Calculated properties

With PBE, we obtain for a neutral phosphorus-site vacancy (V<sub>P</sub>) (next to 1 Ga and 3 In) in CuPt-ordered GaInP<sub>2</sub> (under +1.5% of biaxial strain in the (0001) plane ({111} on the underlying cubic axes), 28-atom cell) a mean radial shift ⟨Δr⟩ of the defect's first neighbours (negative if inward) of -0.182 Å and a displacement d<sub>max</sub> of the most displaced host atom of 0.404 Å.

With PBEsol, we obtain for a neutral carbon-site vacancy (V<sub>C</sub>) (next to 6 Ta) in C<sub>5</sub>HfTa<sub>4</sub> (C2/m, monoclinic) (30-atom cell) a mean radial shift ⟨Δr⟩ of the defect's first neighbours (negative if inward) of 0.084 Å and a displacement d<sub>max</sub> of the most displaced host atom of 0.092 Å.

Calculations on a neutral phosphorus-site vacancy (V<sub>P</sub>) in AsGa<sub>3</sub>PSb (P3m1, trigonal) (24-atom cell) with PBEsol yield a mean radial shift ⟨Δr⟩ of the defect's first neighbours (negative if inward) of -0.482 Å and a displacement d<sub>max</sub> of the most displaced host atom of 1.826 Å.

Calculations on a neutral Hf vacancy (site 2 of 2) in Hf2GeSiO8 (I-4) (24-atom cell) with PBE yield a mean radial shift ⟨Δr⟩ of the defect's first neighbours (negative if inward) of 0.202 Å and a displacement d<sub>max</sub> of the most displaced host atom of 0.458 Å.

Calculations on a neutral lanthanum-on-terbium antisite defect (La<sub>Tb</sub>) in Co<sub>4</sub>LaTb (F-43m, cubic) (24-atom cell) with PBEsol yield a mean radial shift ⟨Δr⟩ of the defect's first neighbours (negative if inward) of 0.042 Å and a displacement d<sub>max</sub> of the most displaced host atom of 0.060 Å.

Calculations on a neutral Sb-on-P antisite in Al4PSbAs2 (I-4) (32-atom cell) with r2SCAN yield a mean radial shift ⟨Δr⟩ of the defect's first neighbours (negative if inward) of 0.199 Å and a displacement d<sub>max</sub> of the most displaced host atom of 0.200 Å.

Calculations on a neutral tin-site vacancy (V<sub>Sn</sub>) (10-fold site) in Pt<sub>2</sub>Sn<sub>3</sub> (P6<sub>3</sub>/mmc, hexagonal) (30-atom cell) with PBEsol yield a mean radial shift ⟨Δr⟩ of the defect's first neighbours (negative if inward) of -0.062 Å and a displacement d<sub>max</sub> of the most displaced host atom of 0.209 Å.

With r2SCAN, we obtain for a neutral S vacancy (next to 3 Cd and 3 Sn) in Cd2SnS3 (P-3m1) (24-atom cell) a mean radial shift ⟨Δr⟩ of the defect's first neighbours (negative if inward) of -0.050 Å and a displacement d<sub>max</sub> of the most displaced host atom of 0.303 Å.

Calculations on a neutral titanium-on-aluminum antisite defect (Ti<sub>Al</sub>) in Al<sub>2</sub>C<sub>4</sub>Nb<sub>3</sub>Ti<sub>3</sub> (P-3m1, trigonal) (48-atom cell) with PBE yield a mean radial shift ⟨Δr⟩ of the defect's first neighbours (negative if inward) of 0.012 Å and a displacement d<sub>max</sub> of the most displaced host atom of 0.034 Å.

With PBEsol, we obtain for a neutral phosphorus-on-arsenic antisite defect (P<sub>As</sub>) (next to 1 Al and 3 Ga) in Al<sub>4</sub>As<sub>2</sub>GaP<sub>3</sub> (Cm, monoclinic) (30-atom cell) a mean radial shift ⟨Δr⟩ of the defect's first neighbours (negative if inward) of -0.065 Å and a displacement d<sub>max</sub> of the most displaced host atom of 0.069 Å.

With PBE+D3(BJ), we obtain for a neutral gallium-site vacancy (V<sub>Ga</sub>) (site 8 of 8) in Ga<sub>2</sub>SSe (P3m1, trigonal) (48-atom cell) a mean radial shift ⟨Δr⟩ of the defect's first neighbours (negative if inward) of 0.059 Å and a displacement d<sub>max</sub> of the most displaced host atom of 1.095 Å.

Calculations on a neutral tungsten-on-selenium antisite defect (W<sub>Se</sub>) (next to 3 Mo) in MoSe<sub>4</sub>W (P-6m2, hexagonal) (24-atom cell) with rev-vdW-DF2 yield a mean radial shift ⟨Δr⟩ of the defect's first neighbours (negative if inward) of -0.119 Å and a displacement d<sub>max</sub> of the most displaced host atom of 0.119 Å.

With PBEsol, we obtain for a neutral strontium-site vacancy (V<sub>Sr</sub>) in MoNiO<sub>6</sub>Sr<sub>2</sub> (I4/m, tetragonal) (40-atom cell) a mean radial shift ⟨Δr⟩ of the defect's first neighbours (negative if inward) of 0.053 Å and a displacement d<sub>max</sub> of the most displaced host atom of 0.170 Å.

With PBEsol, we obtain for a neutral potassium-site vacancy (V<sub>K</sub>) (site 2 of 2) in K<sub>3</sub>NbO<sub>9</sub>Ta<sub>2</sub> (P4/mmm, tetragonal) (30-atom cell) a mean radial shift ⟨Δr⟩ of the defect's first neighbours (negative if inward) of 0.020 Å and a displacement d<sub>max</sub> of the most displaced host atom of 0.036 Å.

Calculations on a neutral molybdenum-site vacancy (V<sub>Mo</sub>) in A15 AlMo<sub>3</sub> (32-atom cell) with PBEsol yield a mean radial shift ⟨Δr⟩ of the defect's first neighbours (negative if inward) of -0.009 Å and a displacement d<sub>max</sub> of the most displaced host atom of 0.076 Å.

Calculations on a neutral gallium-site vacancy (V<sub>Ga</sub>) in Al<sub>2</sub>GaO<sub>6</sub>Sc (R3, rhombohedral) (40-atom cell) with PBEsol yield a mean radial shift ⟨Δr⟩ of the defect's first neighbours (negative if inward) of 0.152 Å and a displacement d<sub>max</sub> of the most displaced host atom of 0.202 Å.

With PBEsol, we obtain for a neutral platinum-site vacancy (V<sub>Pt</sub>) in AlInPt (F-43m, cubic) (24-atom cell) a mean radial shift ⟨Δr⟩ of the defect's first neighbours (negative if inward) of -0.056 Å and a displacement d<sub>max</sub> of the most displaced host atom of 0.311 Å.

With PBEsol, we obtain for a neutral iron-site vacancy (V<sub>Fe</sub>) in FeO<sub>3</sub>P (R3m, rhombohedral) (40-atom cell) a mean radial shift ⟨Δr⟩ of the defect's first neighbours (negative if inward) of 0.108 Å and a displacement d<sub>max</sub> of the most displaced host atom of 1.044 Å.

With PBE, we obtain for a neutral arsenic-site vacancy (V<sub>As</sub>) (site 7 of 8) in Al<sub>3</sub>As<sub>4</sub>Ga (Pm, monoclinic) (32-atom cell) a mean radial shift ⟨Δr⟩ of the defect's first neighbours (negative if inward) of -0.158 Å and a displacement d<sub>max</sub> of the most displaced host atom of 0.462 Å.

Calculations on a neutral boron-site vacancy (V<sub>B</sub>) (next to 2 As and 2 P) in AsB<sub>3</sub>P<sub>2</sub> (I-4m2, tetragonal) (30-atom cell) with r2SCAN yield a mean radial shift ⟨Δr⟩ of the defect's first neighbours (negative if inward) of -0.044 Å and a displacement d<sub>max</sub> of the most displaced host atom of 0.191 Å.

Calculations on a neutral germanium-site vacancy (V<sub>Ge</sub>) (site 2 of 4) in Ge<sub>4</sub>Si<sub>6</sub>W<sub>5</sub> (P1, triclinic) (30-atom cell) with PBEsol yield a mean radial shift ⟨Δr⟩ of the defect's first neighbours (negative if inward) of -0.052 Å and a displacement d<sub>max</sub> of the most displaced host atom of 0.190 Å.

With PBEsol, we obtain for a neutral germanium-site vacancy (V<sub>Ge</sub>) in GeN<sub>2</sub>OSi (Cm, monoclinic) (30-atom cell) a mean radial shift ⟨Δr⟩ of the defect's first neighbours (negative if inward) of -0.077 Å and a displacement d<sub>max</sub> of the most displaced host atom of 0.447 Å.

With rev-vdW-DF2, we obtain for a neutral selenium-on-palladium antisite defect (Se<sub>Pd</sub>) in PdSSe (Pca2<sub>1</sub>, orthorhombic) (24-atom cell) a mean radial shift ⟨Δr⟩ of the defect's first neighbours (negative if inward) of 0.180 Å and a displacement d<sub>max</sub> of the most displaced host atom of 0.258 Å.

With PBEsol, we obtain for a neutral In vacancy in InAl4N5 (R3m) (40-atom cell) a mean radial shift ⟨Δr⟩ of the defect's first neighbours (negative if inward) of 0.025 Å and a displacement d<sub>max</sub> of the most displaced host atom of 0.180 Å.